First-principles data

Q: What does r2SCAN meta-GGA give for IrMoNb14 (space group P4/mmm, no. 123)?
A: The states at the Fermi level per eV per atom of its element (Nb 4d) is 0.85, the states at the Fermi level per eV per atom of its element (Mo 4d) is 0.70 and the states at the Fermi level per eV per atom of its element (Ir 5d) is 0.32.

Task: estimate the r2SCAN meta-GGA result for Cs2PuO4H2 (space group P-1, no. 2).
Answer: volume 17.8 Å³ per atom